First-principles data

Within DFT (r2SCAN), Mn$_3$Fe$_2$Ge$_3$ in P6$_3$/mcm is found to have a highest phonon frequency ω$_{max}$ of 318 cm-1, a phonon band centre of 183 cm-1, a Debye temperature θ$_D$ from the average phonon frequency of 352 K, a width of the widest forbidden frequency range between phonon bands of 0 cm-1, a zero-point vibrational energy of 34.1 meV/atom and a specific heat at constant volume at 298 K of 0.376 J/(g K).

AuVS$_2$ in P6$_3$/mmc was studied in r²SCAN+U and HSE06, where its electronic dielectric constant equals 11.3, its ionic dielectric constant ε$_{ion}$ equals 0.66, its refractive index (RI) equals 3.36, its birefringence magnitude equals 0.157, its sub-bandgap reflectance equals 0.293 and its electronic polarizability α$_e$ equals 13.7 Å³ per formula unit.

Y$_2$Ag$_2$TeSe$_3$ in Cm was studied in r²SCAN + spin-orbit coupling, where its number density of carriers of each sign without doping at 600 K equals 8.5e+14 per cm³ and its number density of carriers of each sign without doping at 900 K equals 5.8e+16 per cm³.

Au$_2$InGa$_2$ in P6$_3$/mmc was studied in PBEsol + spin-orbit coupling, where its root-mean-square Fermi velocity equals 0.89 ×10⁶ m/s, its logarithmic average phonon frequency ω$_{log}$ equals 9.2 meV, its λ-weighted rms phonon frequency √⟨ω²⟩ equals 12 meV, its product λ⟨ω²⟩ of electron-phonon coupling strength and mean-square phonon energy equals 72 meV², its median phonon energy weighted by α²F(ω)/ω equals 8.3 meV and its energy of the highest-frequency phonon mode equals 23 meV.